crystal & symmetry & functional & result \\
\hline
NaGaHfCl$_6$ & No. 163 & r²SCAN+rVV10 & gallium 4s occupation number per atom 2.0; Ga 4s-band center vs. VBM (occupied states) -2.57 eV; gallium 4p occupation number per atom 0.8; hafnium 5d occupation number per atom 2.4; chlorine 3p occupation number per atom 5.4; Cl 3p-band center vs. VBM (occupied states) -2.74 eV \\
Cr$_5$SnSe$_8$ & No. 8 & DFT (r2SCAN) & chromium 3d occupation number per atom 4.8; Cr 3d-band center vs. E$_F$ (occupied states) -2.68 eV; tin 5s occupation number per atom 1.9; Sn 5s-band center vs. E$_F$ (occupied states) -6.79 eV; tin 5p occupation number per atom 1.7; selenium 4p occupation number per atom 4.6 \\
In$_8$GaBi$_2$ & No. 12 & DFT (r2SCAN) & indium 5s occupation number per atom 1.3; In 5s-band center vs. E$_F$ (occupied states) -4.80 eV; indium 5p occupation number per atom 1.7; In 5p-band center vs. E$_F$ (occupied states) -3.46 eV; gallium 4s occupation number per atom 1.2; Ga 4s-band center vs. E$_F$ (occupied states) -5.89 eV \\
CoNiPt$_2$ & No. 65 & DFT (r2SCAN) & cobalt 3d occupation number per atom 7.6; Co 3d-band center vs. E$_F$ (occupied states) -2.73 eV; nickel 3d occupation number per atom 8.7; Ni 3d-band center vs. E$_F$ (occupied states) -2.15 eV; platinum 5d occupation number per atom 9.0; Pt 5d-band center vs. E$_F$ (occupied states) -3.76 eV \\
NiSn$_4$ & No. 68 & DFT (r2SCAN) & nickel 3d occupation number per atom 8.9; Ni 3d-band center vs. E$_F$ (occupied states) -2.20 eV; tin 5s occupation number per atom 1.6; Sn 5s-band center vs. E$_F$ (occupied states) -7.03 eV; tin 5p occupation number per atom 2.5; Sn 5p-band center vs. E$_F$ (occupied states) -3.57 eV \\
Ni$_2$Fe$_3$W(PO$_4$)$_6$ & No. 146 & r²SCAN+U & nickel 3d occupation number per atom 8.2; Ni 3d-band center vs. VBM (occupied states) -3.82 eV; iron 3d occupation number per atom 5.6; Fe 3d-band center vs. VBM (occupied states) -6.46 eV; tungsten 5d occupation number per atom 3.3; W 5d-band center vs. VBM (occupied states) -5.16 eV \\
CrPt$_5$Sb & No. 123 & DFT (r2SCAN) & antimony 5p occupation number per atom 3.2; Sb 5p-band center vs. E$_F$ (occupied states) -4.82 eV \\
Tutton salt K$_2$Cu(SO$_4$)$_2$·6H$_2$O & - & r²SCAN+U & potassium 3p occupation number per atom 6.0; K 3p-band center vs. VBM (occupied states) -11.26 eV; copper 3d occupation number per atom 9.2; Cu 3d-band center vs. VBM (occupied states) -3.05 eV; hydrogen 1s occupation number per atom 0.4; H 1s-band center vs. VBM (occupied states) -7.20 eV \\